| crystal | symmetry | system | method | work function [eV] |
|---|---|---|---|---|
| hexagonal Hf$_3$Ir$_2$RhAl$_3$ | P$\bar{6}$2m | (10$\bar{1}$0) face, film thickness 12.4 Å | DFT (PBEsol) | 4.2 |